Q: What does r2SCAN + transition-state theory with r2SCAN vibrations give for the W self-interstitial in tungsten disilicide in I4/mmm (remark: this method missed its lab check on diffusion in compounds; its lowest form is W on Si's site plus Si interstitial; a lower path may exist)?
A: The log10 of the defect diffusivity in the basal plane in cm²/s at 300 °C is -16.3.

Task: estimate the r2SCAN + transition-state theory with r2SCAN vibrations result for Mo_ads on the Mo/Si-terminated (110) surface of MoSi₂ (C11b) (bulk-terminated surface) (remark: this method missed its lab check on pure metals' adatoms; its lowest form is Mo on Si's site plus Si adatom; uses lower magnetic states in which it wasn't relaxed; this ideal face wouldn't be stable in equilibrium).
Answer: log10 of the [-110]-direction defect diffusion coefficient in cm²/s at 300 °C -18.5